{"compound": "clean tungsten (110) surface", "system": "reaction AlMe3 → C3H8Al* + H* (by C-H scission; AlMe3 = trimethylaluminium), cell footprint 1.13 nm²", "method": "RPBE//r2SCAN+rVV10", "remark": "not checked against measurements", "reaction energy from the separated reactants to the adsorbed products [eV]": -0.91}
{"compound": "o-HfO2", "space_group": "Pca21", "system": "oxygen divacancy (V_O–V_O), charge +1, spin 1/2, on the O site with 3 Hf at a mean 2.10 Å and the O site with 4 Hf at a mean 2.18 Å, about C1 symmetry, nucleus: Hf with 6 O at 2.10 to 2.21 Å, with the most spin", "method": "DFT-HSE06", "remark": "the electron may be partly the host's own", "N↑ − N↓ in the atom's Voronoi cell [electrons]": 0.214, "s contribution to the site's PAW-sphere spin magnetisation [electrons]": 0.005, "Np↑ − Np↓ in the atom's PAW sphere [electrons]": 0.007, "d-orbital spin population in the atom's PAW sphere [electrons]": 0.065}
{"compound": "In vacancy decorated with 3 H atoms near the amorphous HfO2/amorphous In3GaZn2O8 interface", "system": "at a depth of 3.2 Å in amorphous In3GaZn2O8 from interface 1", "method": "DFT-r2SCAN", "remark": "one site in one model; includes a wider rearrangement of the stack; not checked against measurements", "Eb relative to 3 free H atoms (positive if bound), at fixed charge q = 0 [eV]": 13.43, "binding energy of 3 H relative to free atoms (positive = bound), with the Fermi level at the valence band maximum of amorphous In3GaZn2O8 [eV]": 13.23}
{"compound": "underdense amorphous InGaZnO4 of density 4.75 g/cm³", "system": "O atom (bonded to 1 In, 1 Ga and 1 Zn; 3.49 Å from the defect) at an O vacancy (charge +2; the missing O was bonded to 1 In, 1 Ga and 1 Zn; nearest metals Zn at 1.9 Å, In at 2.2 Å, Ga at 2.5 Å, Ga at 3.2 Å and Ga at 3.3 Å)", "method": "LAK on r2SCAN geometries", "remark": "such values missed their lab check; a learned potential made the glass", "¹⁷O QCC (C_Q) [MHz]": 4.16}
{"compound": "adsorbed CO on fluorinated bixbyite-phase Y2O3(111) with a bridging F density of 3.1 nm⁻²", "system": "molecular adsorption, coverage 0.52 nm⁻²", "method": "r2SCAN+rVV10", "Bader charge on the adsorbate (net, positive for electron loss) [e]": -0.01, "change in vacuum level on adsorption [eV]": -0.03}
{"compound": "N dopant at the O site of amorphous Ga-Zn-O with cation ratio Ga:Zn = 5:1", "system": "in place of an O atom that had three Ga neighbors at 1.82, 1.84 and 1.95 Å, Fermi level at the bottom of the conduction band, with 1/2 N2 and 1/2 O2 as references", "method": "DD-PBE0", "remark": "a learned potential made the glass; not checked against measurements, and a related check on crystals missed; one site in one model; may include the glass's own relaxation", "E_form, charge state -1 [eV]": 2.86}
{"compound": "PF3* dissociation to PF2* + F* at the (0001) surface of ruthenium", "method": "r2SCAN+rVV10//rev-vdW-DF2", "remark": "the same calculation in rev-vdW-DF2 missed its lab check", "activation energy (Ea) relative to the adsorbed reactant state [eV]": 0.92, "saddle-point energy with respect to the gaseous reactant [eV]": -1.32}
{"compound": "Si", "space_group": "Fd-3m", "system": "strained along the (100) plane normal, no lateral cell relaxation", "method": "DFT-r2SCAN", "interatomic distance for the most elongated Si–Si neighbor pair under 33% tensile strain [angstrom]": 2.640, "interatomic distance for the most elongated Si–Si neighbor pair under 36% tensile strain [angstrom]": 2.668}
{"compound": "Ga/Nb co-doped orthorhombic Pbcn HfO2 with 12.5% Ga and 12.5% Nb on the cation sites", "system": "zero pressure, one Hf24Ga4Nb4O64 SQS", "method": "r2SCAN+rVV10", "volume per cation [Å³]": 35.27}
{"compound": "Ir(111), with a quarter layer of O in fcc hollows (2×2)", "system": "surface Ir atom (bonded to H and 9 Ir; 1.2 Å below the adsorbate-free surface's top heavy atom) beside reacted HCl (split into Cl (on Ir) and H (on Ir)), coverage 0.98 per nm²", "method": "RPBE ΔSCF on r2SCAN+rVV10 geometries", "remark": "other products may be lower", "Ir 4f7/2 BE (vs. EF, one-point calibration to experiment) [eV]": 60.42, "ΔBE(Ir 4f7/2) vs. the substrate peak [eV]": -0.39}
{"compound": "β-Si3N4(0001) functionalized with NH2 at 6.0/nm² and NH at 6.0/nm²", "system": "band of the C-C stretch of CH bonded to two C and Hf (mixed with the bend of CH bonded to two C and Hf; the highest in wavenumber of 3 such; one mode per cell) at the reacting site after the step N-H* + Hf(MeCp)2Me(OMe) → N-Hf(MeCp)2(OMe)* + CH4, cell covering 1.5 square nanometres", "method": "DFT-PBEsol", "remark": "the product may have lower forms", "average length of the bonds undergoing the stretching vibration [angstrom]": 1.418}
{"compound": "interstitial H in non-crystalline Ga-Zn oxide of metal ratio Ga:Zn = 1:1", "method": "DD-PBE0", "remark": "a learned potential made the glass; not checked against measurements; some of its traps are shallow in r2SCAN, and may ionise in a larger cell", "std. dev. of the charge-state transition level ε(+1/-1) over sites [eV]": 0.16, "std. dev. of ε(+1/-1) across sites, each charge state taken after any hop to lower energy [eV]": 0.15}
{"compound": "Bi2Pt3Se2", "space_group": "I213", "system": "crystal structure from r2SCAN", "method": "DFT-PBEsol", "ballistic conductance per unit area across the (001) plane [×10¹⁵ S/m²]": 0.232, "ballistic conductance per unit area across the (110) plane [×10¹⁵ S/m²]": 0.228, "ballistic conductance per unit area across the (111) plane [×10¹⁵ S/m²]": 0.230}
{"compound": "Ce-doped polar orthorhombic Hf0.5Zr0.5O2 (Pca2₁) with Ce on 6.25% of cation sites", "system": "(111) film, -2% biaxial strain, one Hf15Zr15Ce2O64 SQS", "method": "DFT-PBEsol", "remark": "not checked against measurements", "average low-frequency dielectric constant at constant strain": 24.5, "static dielectric constant perpendicular to the film plane at constant strain": 26.0, "average high-frequency dielectric constant ε∞": 5.50, "static relative permittivity εr along the long axis a at constant strain": 21.3, "static relative permittivity εr along the b axis at constant strain": 26.3, "clamped static relative permittivity along the polar axis c": 26.0}
{"compound": "gas-phase reaction MoOF4 + SiH3NHSiH3 → MoO(N(SiH3)2)F3 + HF", "system": "second reactant: a molecular model of an imide bridge; surface modeled: silicon nitride", "method": "ωB97X-D3(BJ) (ωB97X-V for some structures)", "entropy of activation at 298 K and 1 bar (singlet pathway, from separated reactants) [J/(mol K)]": -193.1, "ΔZPE‡ (singlet, relative to separated reactants) [kJ mol⁻¹]": -4.3}
{"compound": "Si-terminated C54-TiSi2(111) with one Ti atom 1.8 Å below the surface replaced by C", "system": "lattice parameters a < b < c, C moves off the lattice site on relaxation", "method": "rev-vdW-DF2", "remark": "the clean surface is partly reconstructed", "vertical position of C above the clean surface's outermost atoms [angstrom]": 0.02, "shift of C from its lattice site [angstrom]": 2.20, "d_min(C–Si) [angstrom]": 1.85, "d_min(C–Ti) [angstrom]": 2.14, "C Bader charge [e]": -2.31, "largest atomic displacement in the host lattice [angstrom]": 1.00}
{"compound": "a-InGaZnO (In:Ga:Zn = 2:1:3)", "system": "O atom (bonded to 2 In and 2 Ga; 3.72 Å from the defect) at an O vacancy (charge +2; the missing O was bonded to 2 In, 1 Ga and 1 Zn; nearest metals In at 2.2 Å, Ga at 2.3 Å, In at 2.3 Å, Zn at 2.9 Å and Zn at 3.4 Å)", "method": "DFT-r2SCAN", "remark": "such values missed their lab check; a learned potential made the glass; includes a lasting rearrangement of the glass", "¹⁷O QCC (C_Q) [MHz]": -1.66, "EFG tensor asymmetry": 0.86}
{"compound": "MgCl2(10-14)", "system": "reaction Mg* + 2 Cl* + CH3OH(g) → Mg vacancy + MgCl(OCH3)(g) + HCl(g) at a top Mg atom (originally bonded to 5 Cl), simulation cell with a 1.56 nm² cross-section parallel to the surface", "method": "ωB97M-V//r2SCAN+rVV10", "remark": "r2SCAN+rVV10 missed its lab check on which materials etch", "overall reaction energy, normalised to the number of atoms removed [eV]": 4.24}
{"compound": "breakdown of Mo(PF2)(PF3)3 already adsorbed on molybdenum (110) into Mo(PF3)3* and PF2*", "method": "RPBE//rev-vdW-DF2", "remark": "this method puts whole depositions too far uphill", "surface reaction energy ΔE, each adsorbate in its own cell [eV]": -0.40}
{"compound": "SiO2/4H-SiC (polar faces)", "system": "Si on C's site (charge +1; spin moment 1 μB; 6.4 Å into the 4H-SiC from the interface at the Si face (0001) of 4H-SiC; nearest its centre are Si at 0.0 Å, Si at 2.2 Å and Si at 2.2 Å) in a stack", "method": "PBEsol on HSE06 geometries", "remark": "atoms' shifts narrowly missed their lab check; one small model of the interface; not converged with the cell's size", "initial-state Si 2p binding-energy shift caused by the defect (mean over 2 atoms 2.2 Å from the defect's centre, the 3rd highest in value of 3 sorts there) [eV]": -0.04, "initial-state contribution to the defect-induced Si 2p binding-energy shift ΔEB of an individual atom 2.2 Å from the defect center (algebraically 2nd highest of 3 distinct shifts at that distance) [eV]": 0.02, "initial-state Si 2p BE shift due to the defect for the atom with the highest of 3 distinct values 2.2 Å from its center [eV]": 0.27, "initial-state C 1s binding-energy shift caused by the defect (mean over 2 atoms 3.1 Å from the defect's centre, the 4th highest in value of 4 sorts there) [eV]": 0.38, "defect-induced C 1s XPS binding energy shift in the initial-state approximation for an atom located 3.1 Å from the center of the defect, ranked 3rd of the 4 types there in descending order of value [eV]": 0.49, "initial-state contribution to the defect-induced C 1s binding-energy shift ΔEB of an individual atom 3.1 Å from the defect center (algebraically 2nd highest of 4 distinct shifts at that distance) [eV]": 0.55}
{"compound": "OH neutral loss (SbO(OH)⁻ → SbO⁻, gas phase)", "method": "ωB97M-V//ωB97X-D3(BJ)", "remark": "not checked against measurements", "energy change on dissociation at 0 K [eV]": 3.48}
{"compound": "gaseous AlMeBr2", "system": "name: dibromo(methyl)aluminium", "method": "ωB97X-D3(BJ)", "zero-point energy [eV]": 1.044, "lowest normal-mode frequency (harmonic) [1/cm]": 34, "highest ν_harm [1/cm]": 3156}
{"compound": "YAuAl", "space_group": "Pnma", "system": "r2SCAN structure, axes b < a < c", "method": "DFT-r2SCAN", "ballistic conductance per unit area across the (111) plane [×10¹⁵ S/m²]": 0.475}
{"compound": "monoclinic P21/c HfO2 with 6.25% cation-site La doping and 1.56% of O sites vacant for charge compensation", "system": "on a (111) polar-phase template at +1% epitaxial strain, in its own energetically favored orientation, one Hf30La2O63 quasirandom configuration", "method": "r2SCAN+rVV10", "mass density [g cm⁻³]": 10.323, "effective polar phonon frequency [1/cm]": 328}
{"compound": "gaseous Hf(CH2SiMe3)(NMe2)3", "method": "PBE0-D3(BJ)", "electric dipole moment [D]": 1.82, "highest occupied molecular orbital (HOMO) energy [eV]": -6.13, "theoretical HOMO-LUMO energy gap [eV]": 5.79, "E_ZPE [kJ mol⁻¹]": 998.1, "standard molar entropy at 298 K [J/(mol K)]": 714, "strongest IR band position (harmonic) [1/cm]": 2970}
{"compound": "ferroelectric o-phase (Pca21) Hf0.5Zr0.5O2 (001) layer between two grounded Ru (0001) contacts", "system": "8 cation planes thick, ordered alloy, hcp Ru strained to fit the film, abrupt single-domain model, polarization counted from cubic fluorite, planes counted from the interface that the polarization points away from", "method": "r2SCAN+rVV10", "remark": "not checked against measurements; the electrode is strained by up to 5.9%", "average cation Bader charge in cation layer 7 [e]": 2.67, "average cation Bader charge in cation layer 8 [e]": 2.42}
{"compound": "gas-phase reaction Rh(Me-amd)(CO)2 → Rh(CO)2 + Me-amd", "system": "Me-amd: N,N'-dimethylacetamidinato", "method": "r2SCAN-D4//PBE0-D3(BJ)", "remark": "not checked against measurements", "bond strength as the dissociation enthalpy at T = 298 K [kJ mol⁻¹]": 368.1}
{"compound": "silanol-terminated SiO2 (α-cristobalite, (101) face) with 4.9 single ≡Si–OH sites per nm²", "system": "Hf atom (in CH3Cl2HfO; bonded to O and 2 Cl, and to 2 O of the surface) of the adsorbed product of the step O-HfCl3* + MeOH → O-HfCl2(OMe)* + HCl (earlier: HfCl4 binds at O-H and loses Cl as HCl), areal coverage of 0.61 per square nanometer", "method": "HSE06 ΔSCF on r2SCAN+rVV10 geometries", "remark": "not checked against measurements; the product may have lower forms; less sure for a transition metal in a compound", "XPS chemical shift of Hf 4f7/2 vs. Hf bonded to 4 Cl in HfCl4(g) [eV]": -1.43}
{"compound": "Cu2O(100) with 5.6 bridging OH per nm² (a model of copper's native oxide)", "system": "reaction O-H* + MoCl5 → O-MoCl4* + HCl at a full inhibitor layer of (dimethylamino)trimethylsilane (bound by SiMe3(NMe2) + H* → SiC3H9* + C2H7N; 2.8 per nm²), 1.43 nm² cell", "method": "HSE06-D3(BJ)//r2SCAN+rVV10", "remark": "not checked against measurements; an unconfirmed saddle", "ΔE‡ relative to the separated reactants [eV]": 1.43, "change in transition-state energy on inhibition, inhibited minus uninhibited, most favourable site on each surface [eV]": 3.44}
{"compound": "(111) face of TiN with a full O adlayer, one-third H-capped, occupying the positions of the missing next N layer", "system": "surface Ti atom (bonded to 3 O, and to 2 O of the adsorbate; 0.9 Å above the adsorbate-free surface's top heavy atom) beside reacted H2O2 (split into 2 × OH (on Ti)), areal coverage of 1.08 per square nanometer", "method": "r2SCAN ΔSCF on r2SCAN+rVV10 geometries", "remark": "its lab check passed, but had no case like this; an idealized termination; its calibration, in a metal, may not carry over; other products may be lower", "Ti 2p3/2 BE (vs. EF, one-point calibration to experiment) [eV]": 456.24}
{"compound": "Pca2₁ ZrO2 with 6.25% Gd on cation sites, compensated by vacancies on 1.56% of O sites", "system": "on a (001) polar-phase template at -2% epitaxial strain, in its own energetically favored orientation, one Zr30Gd2O63 quasirandom configuration", "method": "DFT-r2SCAN", "remark": "not checked against measurements", "shortest lattice parameter of the pseudocubic cell [angstrom]": 4.997, "intermediate pseudo-cubic cell parameter [angstrom]": 5.186, "longest edge of the pseudocubic cell [angstrom]": 5.321}
{"compound": "wurtzite GaN", "space_group": "P63mc", "system": "Ga-site Hf (Hf_Ga), +1 charge state, excluding phonon scattering by free carriers, isotropic average", "method": "HSE06 (partly with r2SCAN force constants) + T-matrix and Boltzmann transport", "remark": "the same calculation in r2SCAN missed its lab check on dopants that give free carriers; the defect's scattering is probably a little low; from a small supercell, whose images affect the defect strongly", "critical defect concentration for a 10% drop in κL at room temperature [cm^-3]": 4.8e+18, "critical defect concentration for a 50% drop in κL at room temperature [cm^-3]": 7.5e+19}